Formula & Symmetry & Case & Theory & Density of states within about 0.2 eV of the Fermi level [states/eV per atom] \\
\hline
(100)-oriented TaSn$_2$ surface & Fddd & 4.2 Å thick film & DFT (r2SCAN) & 0.865 \\